amorphous indium-gallium oxide (1:5 In:Ga), O atom (bonded to 3 Ga; 2.49 Å from the defect) at interstitial H (charge -1; as a hydroxyl; nearest metals Ga at 2.6 Å, Ga at 2.6 Å, Ga at 2.7 Å, Ga at 2.8 Å and Ga at 3.0 Å) | HSE06 on r²SCAN geometries (remark: such values missed their lab check; a learned potential made the glass; metals trap two of the electrons, and in HSE06 such forms are almost never as stable as charge +1; includes a lasting rearrangement of the glass) | oxygen-17 quadrupolar coupling C_Q: 4.45 MHz